First-principles data

orthorhombic Ba<sub>9</sub>AgCd<sub>4</sub>Sb<sub>9</sub> (Pmc2<sub>1</sub>, orthorhombic) (temperature: 300) was studied in Boltzmann equation in r²SCAN+rVV10, where its mean width of the phonons, as a share of their frequency, in r2SCAN with dispersion forces at 300 K equals 3.0 %.
hexagonal ordered W<sub>0.25</sub>Mo<sub>0.75</sub>S<sub>2</sub> (P6<sub>3</sub>/mmc, hexagonal) (temperature: 300) was studied in Boltzmann equation in r²SCAN+rVV10 (remark: relaxed again to a volume 9% larger than its try's), where its mean width of the phonons, as a share of their frequency, in r2SCAN with dispersion forces at 300 K equals 0.2 % and its share of the lattice thermal conductivity that is tunnelling between modes at 300 K by the Boltzmann equation in r2SCAN equals 0.31 %.
Within Boltzmann equation in r²SCAN+rVV10, TlBa6Ag3Te14 (P63/mcm) (temperature: 300) is found to have a mean width of the phonons, as a share of their frequency, in r2SCAN with dispersion forces at 300 K of 4.2 % and a share of the lattice thermal conductivity that is tunnelling between modes in r2SCAN with dispersion forces at 300 K of 36 %.